Simulation summary

Task: estimate the optB88-vdW result for chalcopyrite ZnSiSb₂(110) (film 8.5 angstroms in thickness).
Answer: electron affinity 4.55 eV

Task: estimate the r2SCAN+rVV10 result for the (010) surface of MgCdSe2 (space group Cm) (10.6 Å film).
Answer: electron affinity 3.83 eV

Task: estimate the DFT (r2SCAN) result for CsRbSb₂S₄(100) (space group C2) (film 11.8 angstroms in thickness).
Answer: electron affinity 2.66 eV

Task: estimate the DFT (r2SCAN) result for RbGeSbBr₆(112̄0) (space group P312) (film 3.6 angstroms in thickness).
Answer: electron affinity 3.73 eV

Q: What does r2SCAN+D3(BJ)-ATM give for TiTaO₄(010) (space group P2/c) (film 5.6 angstroms in thickness)?
A: The electron affinity is 3.89 eV.

Q: What does BLYP+D3(BJ) give for Cs₂GeBr₆(111) (space group Fm3̄m) (film 12.3 angstroms in thickness)?
A: The electron affinity is 4.46 eV.

Task: estimate the HISS result for the (110) surface of GeSi2 (space group I41/amd) (5.5 Å film, hydrogen-capped) (remark: doubtful: the cells may differ in a second way, such as a distortion that only some of them made, so their differences needn't come from the stated change).
Answer: electron affinity 3.02 eV

Task: estimate the DFT (PBEsol) result for a (100) film of Al2BP3 (about 7 Å thick (on the ordered crystal's own axes), with As for the outermost P).
Answer: electron affinity 4.72 eV

Task: estimate the PBEsol+D3(BJ) result for a sheet of InGaSe2 (space group Pmm2) (2 layers).
Answer: electron affinity 4.42 eV

Q: What does DFT (PBEsol) give for the (11-20) surface of SrCuSb (space group P63/mmc) (6.7 Å film)?
A: The electron affinity is 3.56 eV.

Task: estimate the HISS result for ordered Mg₀.₅Cd₀.₅S(112̄0) (space group R3m) (film 6.1 angstroms in thickness).
Answer: electron affinity 3.19 eV

Task: estimate the DFT (LDA) result for Mn₂GeSe₄(101) (space group I4̄2m) (film 5.1 angstroms in thickness) (remark: not the ground state).
Answer: electron affinity 4.97 eV

Q: What does DFT (PBEsol) give for Pb₇S₅Se₂(100) (space group P1̄) (film 8.2 angstroms in thickness)?
A: The electron affinity is 3.72 eV.

Task: estimate the DFT (PBEsol) result for ordered Cd₀.₈Zn₀.₂O(112̄0) (space group R3m) (film 5.2 angstroms in thickness).
Answer: electron affinity 4.74 eV

Task: estimate the hybrid DFT (HSE06) result for TlHfS₂F(010) (space group P2₁/m) (film 7.3 angstroms in thickness).
Answer: electron affinity 3.18 eV

Q: What does DFT (PBEsol) give for the (100) surface of Cs2CuBrCl6 (space group I4/mmm) (11.2 Å film)?
A: The electron affinity is 6.03 eV.